Calculated properties

A C atom occupying an O lattice site (CO) in β-Ga2O3 (C2/m) (O site in a shell of 3 Ga, mean radius 1.91 Å, charge states +2 and +1 with net moments of 0 μB and 1 μB respectively, the +1 state being metastable) was studied in DFT-HSE06 (remark: one charge is never the lowest (negative U); from an extrapolated curve; such barriers missed their lab check, and real ones can be far lower), where its classical electron capture barrier at charge +2 from the configuration coordinate diagram equals 0.00 eV.